Calculated properties

| Crystal | Symmetry | Method | Remark | Result | experimental value |
|---|---|---|---|---|---|
| BaSnSiSe₄ | P2₁/m | HSE06 | - | electronic contribution to the dielectric constant 6.66; refractive index 2.58; birefringence 0.126; electronic zero-frequency reflectivity R(0) 0.195; electronic polarizability αe 31.2 Å³ per formula unit | - |
| Sr₃CaSb₂S | Immm | HSE06 | - | electronic contribution to the dielectric constant 7.71; refractive index 2.78; birefringence 0.130; electronic zero-frequency reflectivity R(0) 0.221; electronic polarizability αe 39.9 Å³ per formula unit | - |
| FeF6 | C2/c | r²SCAN+U+rVV10 and HSE06 | has imaginary modes | electronic contribution to the dielectric constant 2.28; refractive index 1.51; birefringence 0.185; electronic zero-frequency reflectivity R(0) 0.041; electronic polarizability αe 6.79 Å³ per formula unit; wavenumber of the highest-lying longitudinal polar phonon 1037 1/cm | - |
| AgIrF₇ | Pnma | PBEsol+U | - | electronic contribution to the dielectric constant 6.99; ionic dielectric constant 3.37; refractive index 2.64; birefringence 1.374; electronic zero-frequency reflectivity R(0) 0.204; electronic polarizability αe 23.3 Å³ per formula unit | - |
| BaSr₂CaS₄ | P2/m | HSE06 | - | electronic contribution to the dielectric constant 4.32; refractive index 2.08; birefringence 0.004; electronic zero-frequency reflectivity R(0) 0.123; electronic polarizability αe 27.7 Å³ per formula unit | - |
| CuPdF₅ | Immm | HSE06 | - | electronic contribution to the dielectric constant 4.70; refractive index 2.17; birefringence 1.050; electronic zero-frequency reflectivity R(0) 0.136; electronic polarizability αe 12.0 Å³ per formula unit | - |
| ScMo₂O₇F | P2/c | r2SCAN | - | electronic contribution to the dielectric constant 4.30; ionic dielectric constant 11.1; refractive index 2.07; birefringence 0.215; electronic zero-frequency reflectivity R(0) 0.122; electronic polarizability αe 18.0 Å³ per formula unit | - |
| Sr₂MnPdO₆ | R3̄ | HSE06 | - | electronic contribution to the dielectric constant 11.3; refractive index 3.35; birefringence 0.100; electronic zero-frequency reflectivity R(0) 0.292; electronic polarizability αe 21.6 Å³ per formula unit | - |
| B1 magnesium monosulfide | - | HSE06 | - | electronic contribution to the dielectric constant 4.95; refractive index 2.23; birefringence 0.000; electronic zero-frequency reflectivity R(0) 0.144; electronic polarizability αe 4.78 Å³ per formula unit | electronic permittivity 5.11 (rock-salt), refractive index 2.271 (B1, at 589 nm) |
| C₃H₃CsN₂O₃S | P2₁/c | r²SCAN and r²SCAN+rVV10 | - | electronic contribution to the dielectric constant 2.56; ionic dielectric constant 2.00; refractive index 1.60; birefringence 0.071; electronic zero-frequency reflectivity R(0) 0.053; electronic polarizability αe 13.8 Å³ per formula unit | - |
| BaAl₂Te₄ | P4/nbm | r²SCAN and r²SCAN+rVV10 | - | electronic contribution to the dielectric constant 6.18; ionic dielectric constant 3.09; refractive index 2.49; birefringence 0.223; electronic zero-frequency reflectivity R(0) 0.182; electronic polarizability αe 37.1 Å³ per formula unit | - |
| alpha-La₂WO₆ | - | HSE06 | - | electronic contribution to the dielectric constant 4.03; refractive index 2.01; birefringence 0.016; electronic zero-frequency reflectivity R(0) 0.112; electronic polarizability αe 16.3 Å³ per formula unit | - |